{"formula": "InGaZnO₄ in the amorphous state", "case": "O atom (neighbours Ga at 1.81 Å (which has 4 O), Ga at 1.82 Å (4 O), Zn at 1.96 Å (4 O)), pristine, quenched model 3, 1 eV broadening, energies calibrated against the measured ZnO peak", "xc": "r²SCAN with a full core hole", "remark": "not checked against measurements; a learned potential made the glass", "peak cross-section of the O K-edge absorption (the only peak) [Mb]": 1.16}
{"formula": "amorphous oxide with a metal composition of In:Ga:Zn = 2:1:1", "case": "O atom (neighbours In at 2.08 Å (which has 6 O), In at 2.15 Å (4 O), In at 2.15 Å (5 O), In at 2.57 Å (5 O); 3.49 Å from the defect) at an O vacancy (charge 0; the missing O was bonded to 4 In; nearest metals In at 1.9 Å, In at 2.2 Å, In at 2.6 Å, In at 2.7 Å and Zn at 3.2 Å), spectrum broadened by 1 eV, photon energies calibrated using the experimental ZnO peak", "xc": "r²SCAN with half a core hole", "remark": "not checked against measurements; a learned potential made the glass", "peak cross-section of the O K-edge absorption (1st of 2 peaks) [Mb]": 1.19, "peak cross-section of the O K-edge absorption (2nd of 2 peaks) [Mb]": 0.67}
{"formula": "amorphous oxide with a metal composition of In:Ga:Zn = 4:1:1", "case": "O atom (of a hydroxyl; neighbours Zn at 2.02 Å (which has 4 O), In at 2.25 Å (5 O), In at 2.40 Å (5 O); H at 0.992 Å; 0.99 Å from the defect) at interstitial H (charge +1; as a hydroxyl; nearest metals Zn at 2.5 Å, In at 2.6 Å, Ga at 2.6 Å, In at 2.7 Å and In at 3.0 Å), spectrum broadened by 1 eV, photon energies calibrated using the experimental ZnO peak", "xc": "LAK with a full core hole on r²SCAN geometries", "remark": "not checked against measurements; a learned potential made the glass", "peak cross-section of the O K-edge absorption (1st of 2 peaks) [Mb]": 1.02, "peak cross-section of the O K-edge absorption (2nd of 2 peaks) [Mb]": 1.38}
{"formula": "amorphous In-Ga-Zn oxide (In:Ga:Zn = 1:3:6)", "case": "O atom (neighbours Ga at 1.84 Å (which has 4 O), Zn at 2.11 Å (4 O), Zn at 2.17 Å (4 O), In at 2.19 Å (5 O)), defect-free, quenched sample 1, 1 eV broadening, energy scale calibrated to ZnO's measured peak", "xc": "r²SCAN with a full core hole", "remark": "not checked against measurements; a learned potential made the glass", "peak cross-section of the O K-edge absorption (1st of 2 peaks) [Mb]": 1.04, "peak cross-section of the O K-edge absorption (2nd of 2 peaks) [Mb]": 0.93}